First-principles data

Formula, Functional, Remark, Result
"an amorphous solid of 50.0% Se, 50.0% Te by atoms", r2SCAN+rVV10, a learned potential made the glass; this method failed its lab check; its conductivities tend to be low, diffuson thermal conductivity (Allen-Feldman) at 300 K 0.142 W/(m K); thermal diffusivity D at T = 300 K 0.118 mm²/s
amorphous Nb0.78Ta0.15Ti0.07O2.465, r2SCAN+rVV10, a learned potential made the glass; this method failed its lab check; its conductivities tend to be low, vibrational thermal conductivity at 600 K in the Allen–Feldman model 0.870 W/(m K)